First-principles data

* aqueous [W(OH)2(H2O)4]²⁺, octahedral, triplet: B3LYP-D4/C-PCM with 12 explicit outer waters mean bond length from W to hydroxide 1.926 Å, mean bond length from W to water 2.150 Å, mean number of hydrogen bonds donated to the outer waters 9.5, mean number of hydrogen bonds accepted from the outer waters 1.5